First-principles data

α-quartz SiO2 (P3221), N on O's site next to interstitial H, charge 0
functional: r²SCAN
mean Bader charge per atom for 2 O atoms lying 3.1 Å from the defect center: -1.62 e
mean Bader charge per atom for 2 O atoms lying 3.2 Å from the defect center: -1.62 e
q_Bader(Si) for one atom 3.3 Å from the defect center: 3.23 e
q_Bader(Si) for one atom 3.5 Å from the defect center: 3.23 e

solid Hf(C4H9Se)2(C5H5)2 (C4H9Se has SMILES CC(C)(C)[Se-]), molecular crystal, space group P41212, 4 formula units per primitive cell, hypothetical packing copied from the Zr analogue
functional: r2SCAN-D4//rev-vdW-DF2
remark: the same calculation in rev-vdW-DF2 missed its lab check on differences between like compounds; melting and decomposition are ignored; this method overstates metal-organics' vapor pressures, on average over tenfold
decadic logarithm of the saturation pressure p_sat in Pa at 25 °C: -2.9
decadic logarithm of the saturation pressure p_sat in Pa at 150 °C: 3.1
decadic logarithm of the saturation pressure p_sat in Pa at 200 °C: 4.5
decadic logarithm of the saturation pressure p_sat in Pa at 250 °C: 5.7
sublimation temperature at 1 Torr vapor pressure: 397 K

NiO(acac)(a) → NiO(a) + acac(a) on nickel(111), acac: acetylacetonate
functional: RPBE//rev-vdW-DF2
remark: this method puts whole depositions too far uphill
Δ_rE for separately adsorbed species: 0.80 eV

InGaZnO₄ (amorphous, low density, 5.53 g/cm³), O atom (bonded to 2 In, 1 Ga and 1 Zn; 3.48 Å from the defect) at an O vacancy holding one H (charge +1; as H on metal; the missing O was bonded to 3 In and 1 Ga; nearest metals Ga at 1.9 Å, In at 2.3 Å, In at 2.4 Å, In at 2.5 Å and In at 3.0 Å)
functional: r²SCAN
remark: such values missed their lab check; a learned potential made the glass
nuclear quadrupole coupling constant C_Q of ¹⁷O: 2.73 MHz
η (EFG): 0.53

gas-phase reaction MoCl₄I⁻ → MoCl₃I⁻ + Cl
functional: ωB97M-V//ωB97X-D3(BJ)
remark: not checked against measurements
energy of dissociation at 0 K: 3.12 eV

Mo(110) with half a monolayer of O adsorbed at three-fold hollows in a (2×1) pattern, O atom (in C5MoO5; bonded to C; 3.4 Å above the adsorbate-free surface's top heavy atom) of reacted Mo(CO)6 (split into C5MoO5 (on Mo and O) and CO (on Mo)), adsorbed at a surface density of 0.89 × 10¹⁴ per cm²
functional: RPBE ΔSCF on r2SCAN+rVV10 geometries
remark: not checked against measurements; other products may be lower
O 1s XPS chemical shift (work function of the adsorbate-free surface added) from O bound to C in gas-phase molybdenum hexacarbonyl: -2.12 eV

the gas-phase dissociative electron attachment e⁻ + ScH2 → ScH⁻ + H
functional: ωB97M-V//ωB97X-D3(BJ)
remark: not checked against measurements
thermodynamic threshold (T = 0 K): 2.11 eV

amorphous hydrogenated silicon nitride (SiN:H) with 20 atomic percent hydrogen (simulation cell Si₄₄N₆₂H₂₆), one Ne atom
functional: transition-state theory on r2SCAN on r2SCAN+rVV10 geometries
remark: not checked against measurements; the glass is a bond-switching model; uncertain by an order of magnitude or more; a real film may be far more permeable; in some cells the barrier is only a lower bound for its path, or the top is approximate, as no saddle converged
lg P at 25 °C (permeability P in mol/(m·s·Pa), dilute permeant, median over 5 cells): -35.9
lg P at 200 °C (permeability P in mol/(m·s·Pa), dilute permeant, median over 5 cells): -27.8
lg P at 400 °C (permeability P in mol/(m·s·Pa), dilute permeant, median over 5 cells): -23.7

O at the (11-24)[1-100] symmetric tilt grain boundary in hcp Ru, one solute atom per 0.65 nm²
functional: r²SCAN
remark: only its sign was checked against measurements; the host has moments that may be an artifact
free-surface minus interface segregation energy per solute atom (Rice-Wang, negative = embrittling), with the most stable site on either fracture surface: -2.17 eV
ΔW_sep (solute at its lowest-energy fracture-surface site): -0.54 J/m^2

pristine Cu(111), inhibitor layer of methoxytrimethylsilane (bound by SiMe3(OMe) → SiC4H11O* + ½ H2), supercell area of 1.48 nm²
functional: rev-vdW-DF2//r2SCAN+rVV10
remark: r2SCAN+rVV10 missed its lab check on layers' densities and losses; the full layer is bonded otherwise than a lone molecule; the full layer is unfavourable at 200 °C and 100 Pa; this layer may not form
θ_sat, until sites run out or further molecules gain over 0.5 eV less than the first: 2.7 molecules per nm²

amorphous phase of In-Ga-Zn-O with 10:1:1 cation stoichiometry, In atom (bonded to 5 O; 3.18 Å from the defect) at interstitial H (charge +1; as a hydroxyl; nearest metals In at 2.5 Å, In at 2.6 Å, In at 2.8 Å, In at 2.9 Å and In at 2.9 Å)
functional: LAK on r2SCAN geometries
remark: such values missed their lab check, which had only other elements; a learned potential made the glass; the structure isn't a minimum in HSE06; includes a lasting rearrangement of the glass
quadrupole coupling constant C_Q of ¹¹⁵In: 120 MHz

Y₂Ni₂Ga (Immm, orthorhombic), r²SCAN geometry, a < b < c setting
functional: PBEsol
areal ballistic conductance for transport normal to the (111) plane: 0.557 ×10¹⁵ S/m²

nickel monoaluminide (Pm3̄m, cubic), Al substituting for Ni at the (112) antiphase boundary, displacement vector 1/2[111̄]
functional: PBEsol on r2SCAN geometries
remark: not checked against measurements
segregation energy at the site closest to the fault plane (negative = bound): -1.055 eV

wurtzite AlN with Ca on 12.5% of the cation sites and Zr on 12.5% of the cation sites, stress-free, one quasi-random Al36Ca6Zr6N48 cell, uniform polarization reversal through the layered hexagonal structure
functional: LDA
remark: not checked against measurements
polarisation switching barrier: 125.6 meV per formula unit
reaction energy of polarization switching, E_final − E_initial, without dopant rearrangement: -10.1 meV per formula unit
spontaneous polarization P_s (half the switched charge along c): 114.9 μC/cm²

o-hafnium oxide (Pca2₁, orthorhombic), Ta(Hf), net spin moment: 0 μB for charge -3, 1 μB for charge -4
functional: DD-r2SCAN
remark: such values missed their lab check
reorganization energy in charge state -3, from the optimized geometry of charge state -4: 1.30 eV
S (q = -3, from the q = -4 geometry): 61
effective harmonic phonon energy of the q = -3 potential energy curve in the -3/-4 configuration coordinate diagram: 18 meV
reorganization energy in charge state -4, from the optimized geometry of charge state -3: 0.98 eV
S (q = -4, from the q = -3 geometry): 52
effective harmonic phonon energy of the q = -4 potential energy curve in the -3/-4 configuration coordinate diagram: 14 meV

gas-phase dissociative ionization e⁻ + SiF3(OEt) → SiF3⁺ + OEt + 2 e⁻
functional: r2SCAN-D4//ωB97X-D3(BJ)
remark: not checked against measurements; a structure keeps a stray imaginary mode
thermodynamic threshold (T = 0 K): 14.29 eV

gas-phase abstraction Ir(acac)(CO)2 + OH → Ir(CH3C(O)CHC(CH2)O)(CO)2 + H2O, acac: acetylacetonate
functional: PBE0-D3(BJ)//ωB97X-D3(BJ)
remark: the same calculation in ωB97M-V missed its lab check on transition metals' reaction enthalpies
ΔH_rxn at 298 K: -99.4 kJ mol⁻¹

gas-phase dissociative electron attachment e⁻ + AlMe2(SiH3) → AlMe2⁻ + SiH3
functional: ωB97M-V//ωB97X-D3(BJ)
remark: not checked against measurements
thermodynamic threshold (T = 0 K): 2.16 eV

sapphire (alumina), Cu(Al), q = -2, with off-site relaxation of the copper atom
functional: PBEsol
minimum principal value of the onsite force-constant tensor Φ_ii of the copper atom: 2.6 eV/Å²
intermediate principal on-site spring constant k_mid of copper: 12.2 eV/Å²
on-site force constant of Cu along the stiffest direction: 12.2 eV/Å²

NO adsorbed on Ru/Si-terminated CsCl-type RuSi(110)
functional: r2SCAN+rVV10//rev-vdW-DF2
remark: the same calculation in rev-vdW-DF2 missed its lab check on binding energies
Gibbs adsorption energy within the harmonic approximation at 200 °C and 10 Pa: -0.72 eV
Gibbs adsorption energy within the harmonic approximation at 300 °C and 10 Pa: -0.48 eV
Gibbs adsorption energy within the harmonic approximation at 400 °C and 10 Pa: -0.25 eV

interstitial H in amorphous In-Ga oxide (In:Ga = 1:1), 180-atom sample no. 2
functional: r2SCAN + transition-state theory
remark: a learned potential made the glass; not checked against measurements
isotope ratio of diffusion coefficients D_H/D_D at T = 100 °C: 1.6
isotope ratio of diffusion coefficients D_H/D_D at T = 200 °C: 1.5
isotope ratio of diffusion coefficients D_H/D_D at T = 300 °C: 1.4
isotope ratio of diffusion coefficients D_H/D_D at T = 400 °C: 1.4

monoclinic ZrO2 (P21/c), S on O's site, on the 4e site with 3 Zr + 1 O neighbours at a mean 2.21 Å
functional: r2SCAN with HSE06 band edges
remark: an unsure finite-size correction; the host's gap may be too narrow
(6+/4+) charge transition level above the VBM: 1.23 eV
(6+/4+) charge transition level below the CBM: 3.98 eV
(4+/2+) charge transition level above the VBM: 1.49 eV
(4+/2+) charge transition level below the CBM: 3.72 eV

hexagonal lanthanum oxide (P3̄m1, trigonal), V(La), charge -2, spin 1/2, about Cs symmetry, nucleus: La with 7 O at 2.29 to 2.93 Å, 4.86 Å from the atom with the most spin
functional: HSE06
remark: this charge is never the stable one; the state is in doubt; the isotropic part lacks core polarization
isotropic hyperfine constant a_iso of ¹³⁹La: 30.7 MHz
¹³⁹La dipolar hyperfine term A_dip (A∥ = A_iso + 2A_dip): 14.5 MHz

dissociative electron ionisation of an isolated TiCl₃(OSiH₃) molecule giving neutral TiCl₂(OSiH₃), Cl⁺ and 2 outgoing electrons
functional: PBE0-D3(BJ)//ωB97X-D3(BJ)
remark: not checked against measurements
thermodynamic threshold (T = 0 K): 16.90 eV

gaseous InOF, name: fluorooxoindium
functional: r2SCAN-D4//ωB97X-D3(BJ)
remark: not checked against measurements
vertical IE: 9.98 eV
adiabatic ionisation energy: 9.76 eV
vertical electron affinity (VEA): 1.14 eV
adiabatic electron affinity EA_ad: 2.09 eV
VDE (anion): 2.99 eV

8-cation-layer α-Al₂O₃(101̄0) slab (corundum, R3̄c) in vacuum, indexed on a 4.8 × 4.8 × 13.0 Å cell, 2×1 cell, bare, doped with 1 Y for Al per 123 Å² cell, dopants in the outermost cation layer
functional: r2SCAN on r2SCAN+rVV10 geometries
remark: not checked against measurements
solution energy (taking up bixbyite Y2O3 and giving off corundum): -0.436 eV per Y
vacuum-level step change ΔΔE_vac (doped minus undoped, dopant side minus opposite side): -0.47 eV

monoclinic P21/c Hf₀.₅Zr₀.₅O₂ with 12.5% cation-site Y doping and 3.12% of O sites vacant for charge compensation, epitaxial constraint: polar phase (001), biaxial strain +2%, orientation of lowest energy for this phase, 1 SQS, Hf₁₄Zr₁₄Y₄O₆₂
functional: LDA
remark: not checked against measurements
calculated band gap E_g (counting any defect levels): 3.56 eV

bilayer WSe₂ (0° twist, halfway between AbA BcB and AbA CaC), vertical pressure P_z = 2 GPa, site labels in bottom-up order, uppercase anions
functional: LDA
remark: not checked against measurements
ΔH relative to AbA BcB: 33.55 meV per unit cell
interlayer distance between facing atomic planes: 3.003 Å

silicon, In(Si)–Zn(Si) complex, charge 0, spin 1/2, about Cs symmetry, nucleus: Si with 4 Si at 2.36 to 2.37 Å, 3.82 Å from the atom with the most spin, mean of 2 alike
functional: DD-PBE0 on HSE06 geometries
remark: the cell is far too small for this state
∫(ρ↑ − ρ↓) dV over the atom's Voronoi cell: 0.015 electrons

isolated rhodium adatom at a B step on Rh(111)
functional: PBEsol
remark: the same calculation in r2SCAN+rVV10 missed its lab check on metal adatoms
adsorption energy at the step foot, relative to the free atom (negative = bound): -6.023 eV

F⁻ + SbFBr⁺ ion-pair channel of gas-phase SbF₂Br under electron impact
functional: B2GP-PLYP-D3(BJ)//ωB97X-D3(BJ)
remark: not checked against measurements
thermodynamic threshold (T = 0 K): 9.65 eV

adsorbed CO on Pt(111)
functional: rev-vdW-DF2
change in zero-point energy upon adsorption: 0.05 eV
q_Bader(ads): -0.20 e
adsorption-induced work function change at a coverage of one adsorbate per 1.29 nm²: 0.20 eV
harmonic ν_max of the adsorbate: 1740 cm⁻¹